Task: estimate the r²SCAN+rVV10 result for Te-Ge-As glass (40 at.% Ge and 10 at.% As, balance Te) (remark: a learned potential made the glass).
Answer: mass density ρ_m 5.417 g/cm3, Young's modulus 27.7 GPa, average coordination number 2.95, mean bond length 2.672 angstrom and per-atom formation energy 0.0654 eV per atom

Q: What does r²SCAN with HSE06's shift give for Ta0.42Al0.39Hf0.19O2.02 glass (remark: a learned potential made the glass)?
A: The calculated Tauc band gap is 4.92 eV and the n (λ = 633 nm) is 1.955.